DFT results

With DFT (r2SCAN), we obtain for Mg11ScB4N12 [Cmmm] (middle pair) a shortest distance between the two Sc atoms of 4.431 Å.